H-precovered InN(0001), reaction site excepted, reaction Al(CH3)3(g) + NH2* → NH(Al(CH3)2)* + CH4(g) (exchange with a surface group; the two bonds swap partners) at a surface In atom, three-quarters of the surface atoms H-terminated, an adjacent In among them, A = 1.30 nm² per cell by r2SCAN+rVV10 (remark: other bonds change too; the surface rearranged as it relaxed) → d(Al–N) at the TS (bond formed) 1.88 Å, d(C–H) at the TS (bond formed) 1.41 Å, TS bond length of the Al–C bond that is cleaved 2.17 Å, TS bond length of the N–H bond that is cleaved 1.38 Å, lower bound on ν‡ (imaginary mode, absolute value) 1387 cm-1
amorphous Si3N4 with 4.3 NH2 and 4.3 NH per 100 Å² of surface, reaction AlH3(NMe3) → AlH3* + NMe3 (AlH3(NMe3) = trihydrido(trimethylamine)aluminium), surface cell area 1.16 nm² by r2SCAN+rVV10 (remark: one patch of a glass that a learned potential made; the saddle may be that of another motion; the slab has a lower form) → dTS(Al–N) of the bond formed in the reaction 2.01 Å, dTS(Al–N) of the bond cleaved in the reaction 3.23 Å, lower limit on the imaginary-mode wavenumber at the TS 44 cm-1, ΔE_ZPE of the transition state with respect to the isolated reactants 0.00 eV